Simulation summary

Task: estimate the hybrid DFT (HSE06) result for a zirconium atom occupying a hafnium lattice site in HfTaAl4 (F-43m) (1 out of 4).
Answer: electronic DOS in a window of about ±0.4 eV centered on the Fermi energy 0.353 states/eV per atom

Task: estimate the DFT (r2SCAN) result for a (100)-oriented film of Pt2Pd2Sn (approximately 9 Å in thickness, {100}-oriented in the parent tetragonal frame, copper in place of the outermost palladium).
Answer: vacuum work function 4.79 eV

Task: estimate the MACE-MPA-0 (machine-learned potential) result for a molybdenum atom occupying a zirconium lattice site in Hf2ZrS3Se3 (R3) (1 out of 4) (remark: doubtful: it includes the strain energy of another functional's geometry).
Answer: substitution energy E_sub 3.11 eV

Task: estimate the DFT (r2SCAN) result for the (100) surface of MgAl2GeN4 (I-42m) (9.0 Å film).
Answer: average nearest-neighbor distance ⟨d_NN⟩ 1.846 Å, separation of the film's two opposite outermost atomic planes 8.830 Å and shortest interatomic contact 1.747 Å

Task: estimate the DFT (r2SCAN) result for an iron atom occupying a cobalt lattice site in Nb2CoSi2 (C2/m) (1 out of 6).
Answer: lattice parameter a 9.684 Å, b-axis length 3.668 Å, c lattice constant 9.082 Å, mean dopant–neighbour distance over the 4 closest atoms 2.235 Å and relative variation of the volume per atom 0.092 %

Task: estimate the DFT (PBEsol) result for a (110) film of Ir4Rh4Ni (about 11 Å thick (on the ordered crystal's own axes)).
Answer: vacuum work function 5.34 eV

Task: estimate the BEEF-vdW result for neutral antisite aluminum on the indium sublattice (5-fold site) in ordered In1.5Al0.5O3 (P-6m2) (30-atom supercell, elemental reference states) (remark: doubtful: it includes the strain energy of another functional's geometry).
Answer: energy of formation -5.25 eV

Q: What does mTASK give for the (100) Ni3Cu surface (Imm2) (7.4 Å slab)?
A: The vacuum work function is 3.62 eV.

Task: estimate the HSE06+D3(BJ) result for a 2D slab of Cu2VS4 (P-42m) (2 ML).
Answer: electronic DOS in a window of about ±0.2 eV centered on the Fermi energy 0.603 states/eV per atom

Task: estimate the r2SCAN+D3(BJ)-ATM result for RbHgF2Br (P2_1/m).
Answer: electron effective mass 0.60 mₑ

Task: estimate the hybrid DFT (HSE06) result for SrLaGa2 (P-1).
Answer: electronic DOS in a window of about ±0.4 eV centered on the Fermi energy 0.561 states/eV per atom

Q: What does GW (G₀W₀@r2SCAN) give for a gallium atom occupying an indium lattice site in ordered In0.25Al0.75As0.5Sb0.5 (Cm) (1 out of 4)?
A: The theoretical width of the largest electronic gap close to E_F is 1.319 eV and the theoretical E_gap (HOMO-LUMO) is 1.319 eV.

Task: estimate the DFT (r2SCAN) result for a neutral silicon-site vacancy in W2Si (I4/mcm) (24-atom simulation cell).
Answer: average outward displacement of the defect's nearest neighbors -0.073 Å and displacement d_max of the most displaced host atom 0.085 Å

Q: What does DFT (r2SCAN) give for the (101) AcZnAsO surface (P4/nmm) (7.6 Å slab)?
A: The ionisation energy is 2.66 eV.

Task: estimate the DFT (PBEsol) result for Y2Au2Zn2Hg (C2/m).
Answer: electronic DOS in a window of about ±0.4 eV centered on the Fermi energy 0.528 states/eV per atom and energy relative to the composition-weighted average of Y2Au2Zn3 and Y2Au2Hg3 in their C2/m forms -16.69 meV atom⁻¹

Task: estimate the MACE-MPA-0 (machine-learned potential) result for neutral interstitial cobalt in Co2Al2Ge (P-3m1) (30-atom supercell, elemental reference states).
Answer: energy of formation -0.78 eV